Simulation summary

1. Ca2OS (R-3m): MGGAC average electron effective mass 0.50 m_0
2. OsTeSe (Pmn21): r2SCAN average electron effective mass 0.42 m_0
3. BeCd2ZnTe4 (R3m): SOGGA average electron effective mass 0.10 m_0
4. B7N4P3 (I-4m2): GFN1-xTB (tight binding) (remark: doubtful) average electron effective mass 2.03 m_0
5. Ba6S5Te (C2/m): PBEsol (remark: doubtful) average electron effective mass 0.42 m_0
6. Hg2CdMgTe4 (Pm): r2SCAN average electron effective mass 0.07 m_0
7. BiCaS2Cl (C2/m): WC average electron effective mass 0.35 m_0
8. Na3ClF2 (P-3m1): PBEsol average electron effective mass 0.52 m_0